Calculated properties

Crystal; Symmetry; Functional; Remark; Magnetic moment [μB/atom]
CoYSi; Pnma, #62; r²SCAN; -; 0.00
BeNi₃Ta₂; P6₃/mmc, #194; r²SCAN; the magnetic order is undecided; 0.20
W₂Ti₄O; Fd3̄m, #227; r²SCAN; -; 0.00
Ta₄CuNa₃O₁₂; P4₂/nmc, #137; r²SCAN; -; 0.00
niobium monosulfide; P6̄m2, #187; r²SCAN; -; 0.00
tellurium trioxide; R3̄c, #167; r²SCAN+rVV10; -; 0.00
GaTa₂Zr₂B₆; P3m1, #156; r²SCAN; -; 0.00
AlSc₃O₂; P6₃/mmc, #194; r²SCAN; the magnetic order is undecided; 0.09